Simulation summary

- IrCp(CO)2 adsorbed on Ir(211) precovered with 5.5 H per nm², 1.82 nm² cell: RPBE//rev-vdW-DF2 (remark: the same calculation in rev-vdW-DF2 missed its lab check on clean surfaces; an adsorbate's ring lies on the surface, and has nearly left its metal; a pose with a barely broken bond is lower; an adsorbed state may be short-lived; it may split as it lands) change in adsorption energy from the clean surface (positive if weaker) 1.48 eV
- Co(CO)2(NO)⁻ formation by DEA to Co(CO)2(NO)(py) with loss of pyridine in the gas phase, py: pyridine: B2GP-PLYP-D3(BJ)//ωB97X-D3(BJ) (remark: not checked against measurements) thermochemical threshold energy at 0 K -0.45 eV
- niobium phosphide (NbP) [I41md, #109], free-standing (100) slab, 0.67 nm thick,, thickness: 4 atomic layers, top-side adsorbate: ordered H at 2.6 atoms/nm², temperature: 300 K, transport direction: [010], partitioning: atomic-sphere projection: r2SCAN share of the ballistic conductance (on the adsorbed H) 0.1 %, share of the ballistic conductance (layer 1 from the top, Nb/P) 29.2 %, share of the ballistic conductance (layer 2 from the top, Nb/P) 20.2 %, share of the ballistic conductance (layer 3 from the top, Nb/P) 20.9 %, share of the ballistic conductance (layer 4 from the top, Nb/P) 29.6 %
- amorphous In-Zn oxide (In:Zn = 1:1), O atom (bonded to 3 Zn; to 1 In and 3 Zn without the defect; 2.26 Å from the defect) at an O vacancy (charge +2; the missing O was bonded to 1 In and 2 Zn; nearest metals Zn at 2.0 Å, In at 2.1 Å, Zn at 2.4 Å, Zn at 3.4 Å and Zn at 3.4 Å): r2SCAN (remark: not checked against measurements; a learned potential made the glass; includes a lasting rearrangement of the glass; without the cell's charged background, about 0.2 eV higher per unit of positive charge; with the core hole its sign may differ) initial-state O 1s binding-energy shift (relative to its element's mean in the defect-free film) -0.04 eV, initial-state O 1s binding-energy shift (relative to the same atom without the defect) 0.15 eV
- Si vacancy near the interface of a SiO2 layer on 4H-SiC(11-20), 5.3 Å past interface 1 into 4H-SiC, position bonded to 4 carbon atoms: HSE06 (remark: one site in one model) net spin moment (charge state -2) 2 μB, shortest distance across the vacancy, C-C (charge state -2) 3.33 Å, largest Hirshfeld spin of one atom, on C (charge state -2) 0.53 μB
- monoclinic P21/c Hf0.5Zr0.5O2 with 12.5% cation-site Ho doping and 3.12% of O sites vacant for charge compensation, fully relaxed, single Hf14Zr14Ho4O62 SQS: HSE06 on r2SCAN+rVV10 geometries (remark: not checked against measurements) energy relative to the polar Pca21 phase -39.4 meV per formula unit
- gaseous SnHEt, name: ethylhydridotin: binary-encounter-Bethe (BEB) theory on G0W0 levels//ωB97X-D3(BJ) (remark: not checked against measurements) electron energy at the peak of the ionization cross section 60 eV
- (100) surface of HfF4, ligand transfer F* + CH3COOH → CH3COO* + HF, which hands CH3COO to a top Hf atom (originally bonded to 6 F), in-plane supercell area: 1.52 nm2: HSE06-D3(BJ)//r2SCAN+rVV10 (remark: not checked against measurements) adsorption energy before reaction (negative if bound) -1.76 eV, reaction energy (from the separated reactants to the adsorbed products, before desorption) -0.82 eV, reaction energy (from the separated reactants to the separated products, in the surface's lowest form found) -0.79 eV
- the reaction AlCpCl2* → AlCl2* + (Cp)* on Al/Cu-terminated η2-CuAl(001) (axes b < c < a): rev-vdW-DF2 Al-C distance in the transition state (breaking bond) 2.57 Å, magnitude of the transition state's imaginary frequency (rigid slab) 101 cm-1, net Bader charge on the adsorbate in the transition state -1.35 e, zero-point correction to the forward barrier -0.04 eV
- H split-off from the Ru(C6H6)(chd) adsorbate, leaving Ru(cyclo[CCHCHCHCHCH])(chd)* and H*, on Ru(0001) precoated with 1.3 C6H6 per square nanometre, 1.59 nm² cell, chd: 1,3-cyclohexadiene: rev-vdW-DF2 (remark: this method missed its lab check on clean surfaces' barriers; an adsorbate's ring lies on the surface, and has nearly left its metal; the barrier may be too high, as the path starts above the reactants' lowest state) reverse activation barrier from the separately adsorbed products 3.07 eV
- gaseous Mo(CF3)Cl5, name: pentachloro(trifluoromethyl)molybdenum: binary-encounter-Bethe (BEB) theory on G0W0 levels//ωB97X-D3(BJ) (remark: not checked against measurements) total electron-impact ionization cross section at 12 eV 0.412 Å², total electron-impact ionization cross section at 15 eV 3.10 Å², total electron-impact ionization cross section at 20 eV 8.85 Å², total electron-impact ionization cross section at 30 eV 17.2 Å², total electron-impact ionization cross section at 50 eV 24.3 Å², total electron-impact ionization cross section at 70 eV 26.1 Å²
- amorphous InGaZnO_x (In/Ga/Zn molar ratio 5/1/6), O atom (bonded to 1 In and 2 Zn; 3.46 Å from the defect) at an O vacancy with one H 2.7 Å away (charge -1; as H on metal; the missing O was bonded to 2 In and 2 Zn; the metals nearest to the vacant site are In at 1.7 Å, Zn at 1.9 Å, In at 2.0 Å, Zn at 2.7 Å and Ga at 3.6 Å): LAK on r2SCAN geometries (remark: such values missed their lab check; a learned potential made the glass; it may ionize in a larger cell; metals trap two of the electrons, and in HSE06 such forms are almost never as stable as charge +1) quadrupole coupling C_Q of ¹⁷O 2.63 MHz
- hydrogen adatom on Al-terminated RuAl(100) bearing 14.9 preadsorbed Al atoms per square nanometre, periodic surface cell of 1.07 square nanometres: rev-vdW-DF2 (remark: the layer is metastable) shortest bond from adsorbate H to surface Al 1.59 Å
- hafnon (hafnium orthosilicate), Ti-for-Hf substitution paired with a B-for-Si substitution, charge -1, C2v symmetry, atom: the defect's B, with 4 O as neighbours: r2SCAN on-site force constant (stiffest axis, with all other atoms held) 26.8 eV/Å², on-site force constant (middle axis, with all other atoms held) 24.2 eV/Å², on-site force constant (softest axis, with all other atoms held) 19.5 eV/Å²
- monoclinic ZrO2 [P21/c], Rh on Zr's site, charge +2, spin 3/2, about C1 symmetry, nucleus: O with 4 Zr at 2.16 to 2.32 Å, 4.81 Å from the atom with the most spin: DD-PBE0 on HSE06 geometries (remark: a lower, rearranged state exists) isotropic ¹⁷O hyperfine coupling a -1.79 MHz, axial ¹⁷O hyperfine coupling b (A∥ = a + 2b) -1.56 MHz, quadrupole coupling eQVzz/h of ¹⁷O -0.75 MHz, net spin on the atom (in its Voronoi cell) 0.024 electrons
- HfO2(-111) (monoclinic, hydroxylated, 2.3 terminal OH + 2.3 bridging OH + 2.3 H2O per nm²), C atom (bonded to O and 2 C; one of 2 alike) of intact adsorbed acetylacetone (enol), 0.76 nm⁻² coverage: r2SCAN ΔSCF on r2SCAN+rVV10 geometries (remark: its lab check passed, but had no case like this; at best metastable, as a reacted form is lower; less sure, as electrons probably drifted into a level that the hole pulls down) core-level C 1s binding energy (from the vacuum level of the adsorbate-free surface, calibrated to one measured line) 292.78 eV